Compound	Case	Functional	Zero-point correction to the activation barrier (from the adsorbed state) [eV]	Zero-point correction to the transition-state energy (relative to the separated reactants) [eV]	Zero-point correction to the adsorption energy before reaction [eV]	Zero-point correction to the reaction energy (from the separated reactants to the separated products) [eV]
Ge(100)-(2×1), OH + H on every dimer, non-alternating (all OH on the same side of the dimer row)	reaction O-H* + Ti(NMe2)4 → O-Ti(NMe2)3* + HNMe2 (first ligand exchange), 1.28 nm² cell	r²SCAN+rVV10	-0.07	-0.06	0.01	0.03
SiO2(101) (α-cristobalite, 4.9 single silanols/nm²)	reaction O-SiH3* + AcOH → O-SiH2(OAc)* + H2 (co-reactant's ligand exchange; following O-H* + SiH3(NiPr2) → O-SiH3* + HNiPr2; the grafted Si is bonded to one O of the surface), 1.63 nm² cell	r²SCAN+rVV10	-0.06	-0.01	0.04	-0.19